Simulation summary

compound & symmetry & theory & result & observed \\
\hline
RuS3Cl8 & P-1, triclinic & HSE06 hybrid DFT & calculated least direct gap 3.19 eV; calculated band gap with spin-orbit coupling 3.12 eV & - \\
Rb3Nb3O12B2 & P31m, trigonal & r2SCAN meta-GGA & calculated least direct gap 3.07 eV & - \\
InCdNaBr6 & P312, trigonal & r²SCAN+rVV10 & calculated least direct gap 2.94 eV & - \\
HgCuAgGeTe4 & I-4, tetragonal & HSE06 hybrid DFT & calculated least direct gap 0.24 eV; calculated band gap with spin-orbit coupling 0.00 eV & - \\
Fe6Ba2O11 & Pnnm, orthorhombic & r²SCAN+U & calculated least direct gap 2.20 eV & - \\
PdCuF4 & Pc, monoclinic & HSE06 hybrid DFT & calculated least direct gap 3.87 eV & - \\
Mg2KRbAs2 & P4mm, tetragonal & HSE06 hybrid DFT & calculated least direct gap 1.97 eV; calculated band gap with spin-orbit coupling 1.82 eV & - \\
CaKRb2Br5 & Immm, orthorhombic & HSE06 hybrid DFT & calculated least direct gap 4.88 eV; calculated band gap with spin-orbit coupling 4.82 eV & - \\
LiFeSiO4 & Pc & HSE06 hybrid DFT & calculated least direct gap 4.50 eV & - \\
MoCa3N3 & Cmcm, orthorhombic & HSE06 hybrid DFT & calculated least direct gap 0.68 eV & - \\
VMgSi2O6 & C2/c, monoclinic & r²SCAN+U & calculated least direct gap 2.72 eV & - \\
KRbSeS & P3m1, trigonal & HSE06 hybrid DFT & calculated least direct gap 2.43 eV; calculated band gap with spin-orbit coupling 1.95 eV & - \\
BiRb & P21/c, monoclinic & HSE06 hybrid DFT & calculated least direct gap 0.86 eV; calculated band gap with spin-orbit coupling 0.57 eV; calculated least direct gap with spin-orbit coupling 0.60 eV & - \\
rock-salt zinc(II) oxide & Fm-3m, cubic & GW (G0W0@r²SCAN) & calculated least direct gap 4.24 eV; quasiparticle weight at valence top 0.78; quasiparticle weight at conduction bottom 0.83; calculated least direct gap with spin-orbit coupling 4.22 eV & ZnO (hexagonal, P63mc): band gap 3.3 eV \\
Tl2CeAg2Te4 & C2/m & HSE06 hybrid DFT & calculated least direct gap 1.06 eV; calculated band gap with spin-orbit coupling 0.58 eV; calculated least direct gap with spin-orbit coupling 0.88 eV & - \\
RhGdTe & F-43m, cubic & HSE06 hybrid DFT & calculated least direct gap 0.98 eV & - \\
Ba3Co2RuO9 & Cm & HSE06 hybrid DFT & calculated least direct gap 2.69 eV & - \\
Rb2OHBr & P21/m, monoclinic & HSE06 hybrid DFT & calculated least direct gap 5.07 eV; calculated band gap with spin-orbit coupling 5.05 eV & - \\
C8H6Br2HgN4 & P21/c & HSE06 hybrid DFT & calculated least direct gap 3.17 eV; calculated band gap with spin-orbit coupling 3.09 eV; calculated least direct gap with spin-orbit coupling 3.13 eV & - \\
PuFeCsCl6 & C2, monoclinic & HSE06 hybrid DFT & calculated least direct gap 3.45 eV & - \\
Cs2PoF6 & P-3m1, trigonal & HSE06 hybrid DFT & calculated least direct gap 6.09 eV; calculated band gap with spin-orbit coupling 4.87 eV; calculated least direct gap with spin-orbit coupling 4.93 eV & - \\
CaFrI3 & P63/mmc, hexagonal & HSE06 hybrid DFT & calculated least direct gap 4.35 eV; calculated band gap with spin-orbit coupling 4.05 eV; calculated least direct gap with spin-orbit coupling 4.05 eV & - \\
K2BC3N3 & Fdd2, orthorhombic & HSE06 hybrid DFT & calculated least direct gap 3.44 eV; calculated band gap with spin-orbit coupling 3.44 eV & - \\
ZnLiFrS2 & I-4m2, tetragonal & HSE06 hybrid DFT & calculated least direct gap 3.44 eV; calculated band gap with spin-orbit coupling 3.35 eV; calculated least direct gap with spin-orbit coupling 3.35 eV & - \\